Computed values

Q: What does r2SCAN meta-GGA give for AuBa8Ir2 in C2/m?
A: The states at the Fermi level per eV per atom of its element (Ba 5d) is 0.62, the states at the Fermi level per eV per atom of its element (Ir 5d) is 0.17 and the states at the Fermi level per eV per atom of its element (Au 5d) is 0.023.

Task: estimate the r2SCAN+SOC result for Nb2CoPt9 in P4/mmm.
Answer: magnetic anisotropy constant 0.48 MJ/m³ and magnetic anisotropy energy 0.55 meV per magnetic atom

Q: What does r2SCAN+rVV10 give for C22H30N4O6 in P-1?
A: The volume is 8.5 Å³/atom.

Q: What does r2SCAN+rVV10 give for BaCl4Pb in P4/mmm?
A: The electron effective mass is 0.46 m_e.

Task: estimate the r2SCAN meta-GGA result for MgGa3 in Pm-3m.
Answer: mean Bader charge (Mg) 1.58 e and mean Bader charge (Ga) -0.53 e

Q: What does r2SCAN+rVV10 give for C10H5BrO3 in P-1?
A: The mean Bader basin volume (C) is 9.1 Å³, the mean Bader basin volume (H) is 5.8 Å³, the mean Bader basin volume (O) is 16.4 Å³ and the mean Bader basin volume (Br) is 33.7 Å³.

Task: estimate the r2SCAN meta-GGA result for AuCa8In2 in C2/m.
Answer: colour CIELAB (L*) 80, colour CIELAB (a*) 0.00, colour CIELAB (b*) 1 and colour CIELAB (C*) 1

Q: What does r2SCAN meta-GGA give for Ta5NbMo4 in P4/mmm?
A: The volume is 16.9 Å³/atom.

Q: What does r2SCAN+rVV10 give for AuBr5Rb2 in I4mm?
A: The distance to the next valence band is 0.00 eV.

Q: What does r2SCAN meta-GGA give for BaCdO12P4 in P2_1/c?
A: The energy above hull is 0.0 meV/atom, the cohesive energy is 5.28 eV/atom and the density is 3.73 g/cm³.

Task: estimate the r2SCAN meta-GGA result for NiSbSn in Pmn2_1.
Answer: interband ε2 (3 eV) 21 and interband ε2 (5 eV) 7.6

Task: estimate the r2SCAN+rVV10 result for cubic BiRb3.
Answer: volume 44.0 Å³/atom

Q: What does r2SCAN+rVV10 shifted to the HSE06 gap give for C16H10N4 in C2?
A: The refractive index at long wavelengths is 1.97, the electronic permittivity is 3.88, the refractive index at 589 nm is 2.07, the birefringence at long wavelengths is 0.464, the birefringence at 589 nm is 0.556 and the Abbe number is 11.

Q: What does r2SCAN+rVV10 give for C20H14CdN16S2 in P-1?
A: The elastic constant (C24) is -2.5 GPa, the elastic constant (C25) is 0.9 GPa, the elastic constant (C26) is -6.5 GPa, the elastic constant (C34) is -11.2 GPa, the elastic constant (C35) is -9.4 GPa and the elastic constant (C36) is -0.5 GPa.

Task: estimate the r2SCAN+rVV10 result for Br8OOs2 in C2/m.
Answer: distance to the next valence band of its spin 0.07 eV

Q: What does r2SCAN meta-GGA give for CoCrFe2 in P4/mmm?
A: The states at the Fermi level is 0.63 per eV per atom.

Task: estimate the r2SCAN meta-GGA result for KN4ReTh in P2_1/m.
Answer: electrons per atom (filled shells, K 3p) 6.0, band centre from the valence band top (filled shells, K 3p) -12.71 eV, electrons per atom (filled shells, Th 6d) 1.6, band centre from the valence band top (filled shells, Th 6d) -2.58 eV, electrons per atom (filled shells, Th 5f) 0.6 and band centre from the valence band top (filled shells, Th 5f) -1.33 eV

Task: estimate the r2SCAN meta-GGA result for Au8ScZn4 in I4/mmm.
Answer: plasma frequency 5.41 eV, rms Fermi velocity 7.78 ×10⁵ m/s, resistivity times mean free path 14.1 ×10⁻¹⁶ Ω m², lowest plasma frequency 5.15 eV, highest plasma frequency 5.88 eV and resistivity times mean free path along best axis 11.9 ×10⁻¹⁶ Ω m²

Task: estimate the r2SCAN meta-GGA result for La3Ru2Zn4 in C2/m.
Answer: elastic constant (C11) 89.4 GPa, elastic constant (C12) 61.9 GPa, elastic constant (C13) 45.1 GPa, elastic constant (C22) 117 GPa, elastic constant (C23) 59.9 GPa and elastic constant (C33) 81.8 GPa

Q: What does r2SCAN+rVV10 give for Br5Cs2FPb2 in Amm2?
A: The formation energy is -1.68 eV/atom.

Q: What does r2SCAN meta-GGA give for NaLi2Mg2SbO6 in C2/m?
A: The volume is 10.1 Å³/atom.

Q: What does r2SCAN shifted to the HSE06 gap give for CaO6TeZr in P312?
A: The onset of direct absorption at 1 per μm is 5.03 eV, the calculated onset above band gap is 0.47 eV, the onset of direct absorption at 10 per μm is 5.66 eV, the direct absorption at 589 nm is 0.00 per μm and the efficiency of an ideal solar cell 0.5 μm thick by direct absorption is 0.0 %.

Q: What does r2SCAN+rVV10 give for CaAg2GeBr6 in C2/c?
A: The field gradient Vzz (Ge) is 1.18 ×10²¹ V/m², the field gradient's asymmetry (Ge) is 0.98, the quadrupole coupling size (Ge) is 5.60 MHz and the highest NQR line (Ge) is 0.855 MHz.

Q: What does r2SCAN meta-GGA give for Ir2TiV5 in P-4m2 (remark: metallic, and in good metals electrons carry most of the heat)?
A: The bulk over shear modulus is 2.00, the longitudinal sound speed is 6.24 km/s, the transverse sound speed is 3.42 km/s, the mean sound speed is 3.81 km/s, the Debye temperature is 473 K and the minimum lattice thermal conductivity is 1.3 W/(m K).